DFT results

1. gallium nitride, substitutional manganese on the gallium site complexed with substitutional zinc on the gallium site, charge 0, spin 3/2, about Cs symmetry, nucleus: Ga with 4 N at 1.93 to 2.00 Å, 3.18 Å from the atom with the most spin: PBEsol on HSE06 geometries quadrupole coupling eQVzz/h of ⁶⁹Ga 16.5 MHz, net spin on the atom (in its Voronoi cell) 0.006 electrons